DFT results

crystal	space group	case	method	remark	result
1T-ZrS2	P-3m1	Zr vacancy, in the growth that favours it most	r2SCAN+rVV10 with HSE06 band edges	further charges may be stable	formation energy with Fermi level at valence band top (charge -4) 8.45 eV
B-Ta2O5	-	Mo substituting for Ta (MoTa), defect formation energy minimized over growth conditions	r2SCAN with HSE06 band edges	-	formation energy with Fermi level at valence band top (charge +1) -2.37 eV; formation energy with Fermi level at valence band top (charge 0) 0.67 eV; formation energy with Fermi level at valence band top (charge -1) 4.17 eV; formation energy with Fermi level at valence band top (charge -2) 7.83 eV; formation energy with Fermi level at valence band top (charge -3) 12.40 eV